r2SCAN on r2SCAN+rVV10 geometries predicts that a free-standing (100) film of 6 cation layers cut from brookite (Pbca) TiO2 (indexed on a 9.2 × 5.4 × 5.1 Å cell, bare) (remark: not checked against measurements; these methods wrongly put other TiO2 phases below rutile) has an energy relative to the bulk rutile (P42/mnm) phase of 305.6 meV per cation and an energy of the crystal that it was cut from relative to the bulk rutile (P42/mnm) phase of -28.7 meV per cation.